Computed values

Q: What does PBEsol ΔSCF on r2SCAN+rVV10 geometries give for an O atom (bonded to H and C, and to Hf of the surface; donating an H bond to O) of intact adsorbed EtOH on monoclinic HfO2(001) hydroxylated to 7.6 bridged OH groups/nm² (surface concentration Γ = 0.95 nm⁻²) (remark: its lab check passed, but had no case like this)?
A: The binding energy E_b of the oxygen 1s level with respect to the vacuum level of the surface without adsorbates (calibrated to one measured line) is 538.51 eV and the O 1s binding energy shift relative to the substrate peak is 3.11 eV.

Task: estimate the PBEsol ΔSCF on r2SCAN+rVV10 geometries result for a surface O atom (bonded to H and 2 Al, and to Al of the adsorbate; level with the adsorbate-free surface's top heavy atom) beside the adsorbed product of the step O-AlMe(OiPr)* + H2O → O-Al(OH)(OiPr)* + CH4 (earlier: AlMe2(OiPr) monomer binds at O-H and loses Me as CH4) on hydroxylated α-Al2O3(0001) slab carrying 15.3 bridging OH groups per square nanometer of surface (surface concentration Γ = 0.73 nm⁻²) (remark: its lab check passed, but had no case like this; the product may have lower forms).
Answer: binding energy E_b of the oxygen 1s level with respect to the vacuum level of the surface without adsorbates (calibrated to one measured line) 536.22 eV and O 1s binding energy shift relative to the substrate peak 1.88 eV